Computed values

Calculations on B2H6-based thermal ALD of ruthenium from [Ru(acac)2(CO)2] on Ru(10-15) (doses: 10 Pa for 2 s then 100 Pa for 10 s, with 5 s purges, acac: acetylacetonate) with a mean-field microkinetic model on rev-vdW-DF2 (worse than guessing on published processes) (remark: this model missed its lab check; every site acts as a step edge in the model; the precursor already loosens a ligand as it lands; the model has no sink for the precursor's carbon, so any that stays limits growth; saturation is unsure, as dense layers rebuild the surface; no growth of Ru, with solid B6O favoured; that may be false, as this functional puts deposition too far uphill) yield a net growth per cycle (GPC) of Ru at 100 °C of 0.00 atoms/nm².